We ran HSE06 on monoclinic InGa₇N₈ [No. 8] and found that its calculated VBM–CBM gap is 2.69 eV.
When PbMgCd2F8 [P2/m] is calculated with r²SCAN, the calculated VBM–CBM gap is 3.94 eV.
When monoclinic Li₂CoBr₄ [No. 10] is calculated with HSE06, the calculated VBM–CBM gap is 3.74 eV.
We ran HSE06 on cubic LaSc₂O₄ [No. 227] and found that its calculated VBM–CBM gap is 0.00 eV.
We ran HSE06 on monoclinic Sc₄W₂Ge₃C₃ [No. 15] and found that its calculated VBM–CBM gap is 0.00 eV.
We ran r²SCAN on La2Pd3Ga5 [Ibam] and found that its calculated VBM–CBM gap is 0.00 eV.
When monoclinic MnPdTe₄ [No. 12] is calculated with HSE06, the calculated VBM–CBM gap is 0.00 eV.
When Ag3TaF8 [C2/c] is calculated with HSE06, the calculated VBM–CBM gap is 4.20 eV.
When tetragonal Cs₂TaAt₆ [No. 139] is calculated with HSE06, the calculated VBM–CBM gap is 0.95 eV.
When trigonal Ca₂Pd₁₂Si₇ [No. 147] is calculated with HSE06, the calculated VBM–CBM gap is 0.00 eV.
When tetragonal CrSnF₄ [No. 109] is calculated with HSE06, the calculated VBM–CBM gap is 3.47 eV.
We ran r²SCAN on Pd6CuZn5 [Cmmm] and found that its calculated VBM–CBM gap is 0.00 eV.
We ran HSE06 on monoclinic NaHP₂O₆ [No. 15] and found that its calculated VBM–CBM gap is 7.35 eV.
We ran r²SCAN on rhombohedral Hf₂V₃W [No. 166] and found that its calculated VBM–CBM gap is 0.00 eV.
When monoclinic NH₄Ga(NH₃)F₄ [No. 12] is calculated with HSE06, the calculated VBM–CBM gap is 7.33 eV.
We ran HSE06 on cubic Tl₂MgNiF₆ [No. 225] and found that its calculated VBM–CBM gap is 4.72 eV.
We ran HSE06 on monoclinic CuNiZrTe₃ [No. 12] and found that its calculated VBM–CBM gap is 0.00 eV.
We ran HSE06 on trigonal CuSnAs [No. 156] and found that its calculated VBM–CBM gap is 0.00 eV.
We ran r²SCAN on hexagonal SrNiAs [No. 187] and found that its calculated VBM–CBM gap is 0.00 eV.
We ran HSE06 on trigonal NaPuSnCl₆ [No. 163] and found that its calculated VBM–CBM gap is 3.27 eV.
We ran HSE06 on C8H8ClNO6 [P-1] and found that its calculated VBM–CBM gap is 3.55 eV.
We ran r²SCAN on tetragonal TaV₂Sb [No. 131] and found that its calculated VBM–CBM gap is 0.00 eV.
We ran r²SCAN on hexagonal SrRh₂Zn₃ [No. 191] and found that its calculated VBM–CBM gap is 0.00 eV.
When Dy2Te5O13 [P-1] is calculated with HSE06 (remark: 4f levels left out), the calculated VBM–CBM gap is 4.18 eV.
We ran HSE06 on KErW2O8 [C2/c] (remark: 4f levels left out) and found that its calculated VBM–CBM gap is 5.12 eV.
When trigonal CsAgIrCl₆ [No. 149] is calculated with HSE06, the calculated VBM–CBM gap is 0.40 eV.
When orthorhombic Ba₂InTeSe₅ [No. 36] is calculated with r²SCAN+rVV10, the calculated VBM–CBM gap is 0.00 eV.
When cubic GdCr₂Al₂₀ [No. 227] is calculated with r²SCAN, the calculated VBM–CBM gap is 0.00 eV.
When Au6Sn2Si [P21/c] is calculated with r²SCAN, the calculated VBM–CBM gap is 0.00 eV.
We ran HSE06 on rhombohedral Cs₄YNp₃S₈ [No. 166] and found that its calculated VBM–CBM gap is 1.32 eV.
We ran r²SCAN on hexagonal TiPtP [No. 189] and found that its calculated VBM–CBM gap is 0.00 eV.
When monoclinic Cs₂Ge₃Cl₈ [No. 12] is calculated with HSE06, the calculated VBM–CBM gap is 3.69 eV.